When the (101̄2) face of quartz-type BAsO₄ (terminated by O over O and BAsO₄) is calculated with r2SCAN, the computed surface band gap is 2.78 eV. We ran r2SCAN on a disordered solid solution of Y₀.₅Zr₀.₅B₂ [P6/mmm] and found that its average nearest-neighbor distance d(Y–B) is 2.65 Å and its average nearest-neighbor distance d(Zr–B) is 2.61 Å. We ran r2SCAN with HSE06 band edges on Te vacancy in CaTe3O8 [C2/c] (site 8f at 0.22 0.09 0.86) (remark: further charges may be stable) and found that its (4+/0) thermodynamic transition level above the valence band edge is 0.61 eV, its (4+/0) thermodynamic transition level below the conduction band edge is 3.09 eV, its (0/2-) thermodynamic transition level above the valence band edge is 1.45 eV, its (0/2-) thermodynamic transition level below the conduction band edge is 2.24 eV, its (2-/3-) thermodynamic transition level above the valence band edge is 1.81 eV and its (2-/3-) thermodynamic transition level below the conduction band edge is 1.89 eV. When Al on the Na site (AlNa) in orthorhombic carnegieite NaAlSiO₄ (4a (0.02, 0.05, 0), allowed μi giving the lowest defect ΔHf) is calculated with r2SCAN with HSE06 band edges (remark: further charges may be stable), the defect formation enthalpy with the Fermi energy at midgap is 1.83 eV. When Al substituting for Sn (AlSn) in ilmenite-type ZnSnO₃ (at the chemical potential limit most favorable to the defect) is calculated with r2SCAN with HSE06 band edges (remark: further charges may be stable), the energy of formation for net charge +1 with the electron chemical potential at the VBM is 2.17 eV, the energy of formation for net charge 0 with the electron chemical potential at the VBM is 1.98 eV and the energy of formation for net charge -1 with the electron chemical potential at the VBM is 3.19 eV. We ran r2SCAN+U on a neutral S-site vacancy (VS) in KCr(SO₄)₂ [P3̄] (at the S-rich extreme) and found that its formation energy before relaxation is 13.25 eV and its change in net magnetic moment is -2 Bohr magnetons. We ran r2SCAN with HSE06 band edges on K substituting for Ba (KBa) in Ba₂HfO₄ [I4/mmm] and found that its (0/-) thermodynamic transition level above the valence band edge is 0.81 eV and its (0/-) thermodynamic transition level below the conduction band edge is 4.04 eV. When a pair made of Cl substituting for S and Ta substituting for Mo (ClS–TaMo) in molybdenite (MoS₂) [P6₃/mmc] is calculated with HSE06, the net spin magnetic moment ms at defect charge 0 is 0 Bohr magnetons and the net spin magnetic moment ms at defect charge -1 is 1 Bohr magnetons. We ran r2SCAN on the (011) face of Ti₆Mn₅Pt [Immm] (terminated by Pt over Ti) and found that its work function is 4.01 eV. When the (110) face of BeSiAsP [Cc] (terminated by a half layer of Be over As) is calculated with r2SCAN, the surface energy averaged over both terminations is 1.35 J m⁻² and the average of the principal surface stresses (mean of both faces, tension positive) is 1.4 N/m. When F substituting for O (FO) in HfGeO₄ [I4₁/a] is calculated with HSE06, the (+/-) thermodynamic transition level above the valence band edge is 4.66 eV and the (+/-) thermodynamic transition level below the conduction band edge is 1.59 eV. We ran r2SCAN with HSE06 band edges on Zr substituting for Y (ZrY) in CaY₂S₄ [Pnma] (direct coordinates 0.35 0.25 0.3, Wyckoff symbol 4c) (remark: further charges may be stable) and found that its number of unpaired electrons in the +1 charge state is 0.00 and its number of unpaired electrons in the 0 charge state is 1.